DFT (PBEsol) predicts that intermetallic Fe2CoNi (space group P4/mmm, no. 123) (+2% (001) biaxial strain, out-of-plane dimension fixed) has a mean nearest-neighbour distance of 2.460 Å, a minimum first-shell distance around Co of 2.459 Å and a first-shell Co bond distance (max.) of 2.927 Å.